| Crystal | System | Method | Remark | log10 of the Eyring rate constant per bond (s⁻¹) at 80 °C and 1 M etchant | log10 of the Eyring rate constant per bond (s⁻¹) at 160 °C and 1 M etchant |
|---|---|---|---|---|---|
| aqueous reaction of H3PO4 with Si(OH)3–NH2 (a molecular model of silicon nitride) to cleave the Si–N linkage | 1 further explicit water, etchant at 1 mol/L, associative path | ωB97M-V/C-PCM//B3LYP-D4 | this method missed its lab check; the change with temperature is unreliable; ωB97M-V's Si-N barriers are far below those from measured etch rates | 10.4 | 10.0 |